Computed values

With r2SCAN+rVV10, we obtain for the band of the in-plane vibration of H bonded to three W (mixed with the up-and-down vibration of H bonded to three W; the higher in wavenumber of 2 such; one mode per cell) at the reacting site after the step aniline → NHPh* + H* (aniline dissociates at a bond to H) on bare W(110) surface (simulation cell of 1.1 nm²) (remark: not checked against measurements; the product may have lower forms) an I$_{IR}$ per cell (E ⊥ surface) of 0.0 km/mol.